formula, symmetry, system, theory, remark, result
orthorhombic Mo2VReTe8, No. 44, "neutral v_Te center (site 2 of 4), 24 atoms/cell", SCAN+rVV10, "doubtful: the moment doesn't fit the electron count, so bands are partly filled on this k-mesh", net magnetic moment of the simulation cell (spin only) 1.373 μ_B; largest local magnetic moment (spin contribution) 1.032 μ_B
tetragonal Sc2Pd2Ag, No. 127, -, HISS, doubtful, "near-Fermi-level density of states (DOS, window half-width ≈ 0.2 eV) 0.687 states/eV per atom"
SrHN, Pnma, "(010) surface, 9.7 Å film", PBEsol, -, E_vac − E_CBM 1.7 eV
BaSrCaTaO6, Cm, -, r²SCAN, -, E_form -3.1 eV atom⁻¹